r2SCAN meta-GGA predicts that rhombohedral Cu6NaSe4 (R-3m, no. 166) has a PDOS(E_F) of copper 3d orbitals per eV per atom of Cu of 0.29 and a PDOS(E_F) of selenium 4p orbitals per eV per atom of Se of 0.46.
r2SCAN meta-GGA gives monoclinic Al2Eu2CaGe4 (C2/m, no. 12) a PDOS(E_F) of calcium 3d orbitals per eV per atom of Ca of 0.031, a PDOS(E_F) of europium 5d orbitals per eV per atom of Eu of 0.072, a PDOS(E_F) of europium 4f orbitals per eV per atom of Eu of 0.45, a PDOS(E_F) of aluminum 3p orbitals per eV per atom of Al of 0.012, a PDOS(E_F) of germanium 4s orbitals per eV per atom of Ge of 0.003 and a PDOS(E_F) of germanium 4p orbitals per eV per atom of Ge of 0.056.